{"compound": "intermetallic ErZrCo₂", "space_group": "Fm3̄m, #225", "system": "+3% biaxial strain in the (110) plane, other dimensions held", "method": "HISS", "computed Eg [eV]": 0.00}
{"compound": "indium cobalt sulfide InCoS₂", "space_group": "P6₃/mmc, #194", "method": "LDA", "computed Eg [eV]": 0.00}